With r²SCAN+rVV10, we obtain for Sr<sub>6</sub>P<sub>2</sub>NCl<sub>3</sub> (space group C2/m) a computed band gap of 1.79 eV.

Calculations on silver palladium fluoride (AgPdF<sub>6</sub>) (space group P-1) with r²SCAN shifted to the HSE06 gap yield a refractive index at 589 nm (at 22° from a) of 2.13, a refractive index at 589 nm (at 22° from b) of 2.43 and a refractive index at 589 nm (at 17° from c) of 2.47.